Cs2O (P42/mnm); the relaxation of a second structure type (r2SCAN); calculated Kohn–Sham gap shift on going to the fluorite phase: 1.71 eV; ΔV/V₀ (original structure → fluorite): -12.3 %
beta-PbO2; the relaxation of a second structure type (r2SCAN); calculated Kohn–Sham gap shift on going to the fluorite phase: 0.00 eV; ΔV/V₀ (original structure → fluorite): -11.1 %